DFT results

LaNi (#63) by vdW-DF -> D(E) averaged from about 0.2 eV below to about 0.2 eV above EF 0.988 states/eV per atom, ⟨vF⟩ 3.406 10⁵ m/s
ScNi2Al (P63/mmc) by DFT-r2SCAN -> D(E) averaged from about 0.2 eV below to about 0.2 eV above EF 0.764 states/eV per atom
Hf₃NbCN₃ (#156) by DFT-PBEsol -> D(E) averaged from about 0.2 eV below to about 0.2 eV above EF 0.218 states/eV per atom, isotropic shear modulus μ (Hill approximation) 165.6 GPa, isotropic Young's modulus in the Voigt–Reuss–Hill (VRH) scheme 414.6 GPa, second-order elastic constant C11 537.0 GPa, second-order elastic constant C12 159.4 GPa, second-order elastic constant C13 135.7 GPa
GaAl2As3 (Immm) by M11-L -> D(E) averaged from about 0.2 eV below to about 0.2 eV above EF 0.503 states/eV per atom
TiHfTaSe6 (P3m1) by r²SCAN+rVV10 -> D(E) averaged from about 0.2 eV below to about 0.2 eV above EF 0.345 states/eV per atom
Ti₃Si (#223) by r²SCAN-L -> D(E) averaged from about 0.2 eV below to about 0.2 eV above EF 1.506 states/eV per atom
Ta₂Nb₇ (#12), (100) biaxial strain, ε = +2% by DFT-HSE06 -> D(E) averaged from about 0.2 eV below to about 0.2 eV above EF 1.092 states/eV per atom, average in-plane normal stress (+ tensile, − compressive) 0.570 GPa
TiRh7 (Fm-3m), +3% biaxial strain in the (001) plane, other dimensions held by r²SCAN+SOC -> D(E) averaged from about 0.2 eV below to about 0.2 eV above EF 0.954 states/eV per atom, E_strain 42.79 meV per atom, average in-plane normal stress (+ tensile, − compressive) 15.32 GPa